| crystal | system | functional | remark | result |
|---|---|---|---|---|
| V_O defect in the interface region of a-SiO2 on a-InGaZnO4 | a-SiO2 side, 4.1 Å from interface 1, site with 2 Si nearest neighbors | HISS | one site in one model; a metastable level in HSE06; not converged with the cell's size; the same calculation in HSE06 missed its lab check | thermodynamic charge-state transition energy (+1/0) measured from the valence band top of amorphous InGaZnO4 3.36 eV |
| an O vacancy near the interface of amorphous Al2O3 on amorphous InGaZnO4 | 5.1 Å into the amorphous Al2O3 from interface 2, at a site bonded to 3 Al | HSE06 hybrid DFT | one site in one model; one charge is only metastable; includes a wider rearrangement of the stack; not converged with the cell's size; a lower structure may be missing; this method missed its lab check | thermodynamic charge-state transition energy (+2/+1) measured from the valence band top of amorphous InGaZnO4 4.88 eV; E_CBM(a-InGaZnO4) − ε(+2/+1) -2.25 eV; thermodynamic charge-state transition energy (+2/+1) measured from the valence band top of amorphous Al2O3 4.57 eV; E_CBM(a-Al2O3) − ε(+2/+1) 0.87 eV; thermodynamic charge-state transition energy (+2/0) measured from the valence band top of amorphous InGaZnO4 3.99 eV; E_CBM(a-InGaZnO4) − ε(+2/0) -1.37 eV |